Crystal	Symmetry	System	Functional	Result
monoclinic Pt10RhIr	C2/m, monoclinic	+3% biaxial strain in the (001) plane	HSE06	average volume per atom 15.1 Å^3/atom
Pb2GeSiSe8	C2/m	-	r2SCAN	lowest optical phonon frequency at Γ (imaginary shown as negative) -83.86 cm^-1